DFT results

r²SCAN+rVV10 gives wurtzite AlN with Ca on 25% of the cation sites and Sn on 25% of the cation sites (stress-free, one quasi-random Al24Ca12Sn12N48 cell) an effective coordination number of Al of 3.9, a mean Al bond length of 1.914 Å, an effective coordination number of Ca of 4.0, a mean Ca bond length of 2.298 Å, an effective coordination number of Sn of 3.8 and a mean Sn bond length of 2.065 Å. r²SCAN with a full core hole gives the mean spectrum of 8 random O atoms in amorphous InGaZnO4 generated with a cooling rate of 270 K/ps (pristine structure from quench run 5, 1 eV line broadening, absolute energy scale set by the measured peak of ZnO) (remark: such values missed their lab check; a learned potential made the glass) an O K-edge absorption threshold (taken at a cross-section of 0.25 Mb) of 532.07 eV, a center of gravity of the O K-edge absorption from 528 to 548 eV of 538.55 eV, a position of the 1st of 2 absorption peaks at the O K edge of 534.9 eV and an E_peak (O K-edge XAS, 2nd of 2 peaks) of 539.7 eV.